Calculated properties

When SiMe3Cl adsorbed on hydroxylated α-Al2O3(0001), with 15.3 bridging OH per nm² (coverage 0.73 per nm², intact) is calculated with HSE06-D3//r2SCAN+rVV10 (remark: not checked against measurements), the electronic adsorption energy ΔE_ads, exothermic negative is -0.64 eV.
We ran HSE06 hybrid DFT on palladium in an interstitial position (Pd_i) in wurtzite ZnO and found that its r_min(Pd–O), charge state q = +2 is 2.10 Å, its r_min(Pd–O), charge state q = +1 is 1.98 Å and its r_min(Pd–O), charge state q = 0 is 2.00 Å.
We ran rev-vdW-DF2 on a bilayer of GaSe-type In2SSe (Se-In-In-S from the bottom) on InSe midway between AbbA BaaB and AbbA CbbC stacking (sites lettered from the bottom, anions in capitals, strained to a common lattice) (remark: not checked against measurements) and found that its out-of-plane potential difference (top minus bottom, in vacuum) is -231.7 mV.
We ran r2SCAN meta-GGA on interstitial Mo in amorphous Ta50C25N25 (relaxed from the largest voids, mean over sites) (remark: a learned potential made the glass) and found that its Bader charge of Mo at the transition state of the easiest hop is 0.61 e, its VB(Mo) at the TS of the lowest-Ea hop is 15.0 Å³, its Mo magmom at the transition state of the easiest hop is 0.0 μ_B and its Mo nearest-neighbor distance in the transition state of the easiest hop is 2.06 Å.